Computed values

the gas-phase ion-pair formation e⁻ + SiCl3(NMe2) → SiCl3⁻ + NMe2⁺ + e⁻ by r2SCAN-D4//ωB97X-D3(BJ) (remark: not checked against measurements; a ground state's spin is unsure; the ion is taken intact, though it has a lower isomer) => thermochemical threshold energy at 0 K 9.69 eV
gas-phase dissociative electron attachment e⁻ + Hdmamp → (CH3)2NCH2C(CH3)2 + OH⁻, parent molecule: 1-dimethylamino-2-methyl-2-propanol by PBE0-D3(BJ)//ωB97X-D3(BJ) (remark: not checked against measurements) => thermochemical threshold energy at 0 K 2.24 eV
the gas-phase ion-pair formation e⁻ + BCl2Br → BCl2⁺ + Br⁻ + e⁻ by r2SCAN-D4//ωB97X-D3(BJ) (remark: not checked against measurements) => thermochemical threshold energy at 0 K 8.32 eV
the gas-phase ion-pair formation e⁻ + InH2(NHMe) → InH(NHMe)⁺ + H⁻ + e⁻ by r2SCAN-D4//ωB97X-D3(BJ) (remark: not checked against measurements) => thermochemical threshold energy at 0 K 8.89 eV
dissociative ionization of gas-phase OsO₃ by electron impact to give OsO₂⁺ + O + 2e⁻ by ωB97M-V//ωB97X-D3(BJ) (remark: not checked against measurements; spin-contaminated) => thermochemical threshold energy at 0 K 15.97 eV
the gas-phase dissociative ionization e⁻ + YH2(NH2) → YH2 + NH2⁺ + 2 e⁻ by r2SCAN-D4//ωB97X-D3(BJ) (remark: not checked against measurements) => thermochemical threshold energy at 0 K 15.26 eV
dissociative ionization of gas-phase MoSF₃ by electron impact to give MoSF₂⁺ + F + 2e⁻ by B2GP-PLYP-D3(BJ)//ωB97X-D3(BJ) (remark: not checked against measurements; spin-contaminated) => thermochemical threshold energy at 0 K 13.73 eV
gas-phase dissociative ionization e⁻ + SnMeEt → SnMe + C2H5⁺ + 2 e⁻ by B2GP-PLYP-D3(BJ)//ωB97X-D3(BJ) (remark: not checked against measurements) => thermochemical threshold energy at 0 K 10.24 eV
gas-phase ion-pair formation e⁻ + Pt(cod) → Pt⁻ + cod⁺ + e⁻, cod: 1,5-cyclooctadiene by B2GP-PLYP-D3(BJ)//ωB97X-D3(BJ) (remark: not checked against measurements) => thermochemical threshold energy at 0 K 9.29 eV
gas-phase dissociative ionization e⁻ + W(iPr)F5 → W(iPr)F4 + F⁺ + 2 e⁻ by r2SCAN-D4//ωB97X-D3(BJ) (remark: not checked against measurements) => thermochemical threshold energy at 0 K 22.17 eV
gas-phase dissociative ionization e⁻ + SiMe3 → SiMe2 + CH3⁺ + 2 e⁻ by B2GP-PLYP-D3(BJ)//ωB97X-D3(BJ) (remark: not checked against measurements) => thermochemical threshold energy at 0 K 12.46 eV
the gas-phase dissociative electron attachment e⁻ + Ir(O2CH) → Ir⁻ + O2CH by CCSD(T)//ωB97X-D3(BJ) (remark: not checked against measurements; a ground state's spin is unsure) => thermochemical threshold energy at 0 K 1.64 eV